DFT results

We ran PET-OMAD-S (machine-learned potential) on titanium silicide (Ti5Si) [Cmmm] and found that its volume is 15.6 Å³/atom. We ran SevenNet-l3i5 (machine-learned potential) on vanadium lead oxide (VPbO2) [R-3m] (under uniaxial strain of +2% in the [11-20] direction) and found that its volume is 15.6 Å³/atom. When In2Ge2S7 [Fd-3m] is calculated with vdW-DF2, the volume is 23.3 Å³/atom. We ran TM on mercury cadmium sulfide (HgCd2S3) [I-4m2] and found that its volume is 25.4 Å³/atom. When MnAu2 [Immm] is calculated with MACE-MPA-0 (machine-learned potential), the volume is 17.3 Å³/atom. When Sc4PtAg3 intermetallic [P4/mmm] is calculated with PET-OMat-S (machine-learned potential), the volume is 19.7 Å³/atom. We ran r²SCAN+D3(BJ) on NaSnP [P63mc] and found that its volume is 24.8 Å³/atom. We ran r²SCAN+rVV10 on AlSiTe3 [C2/m] and found that its volume is 29.2 Å³/atom.